Simulation summary

O vacancy in a-InGaZnO4 (quench rate 3 K/ps), 168-atom sample no. 1, Fermi level at the conduction band minimum, against ½O2 / r2SCAN (remark: a learned potential made the glass; not checked against measurements) / E_form (q = 0, most stable site) 2.87 eV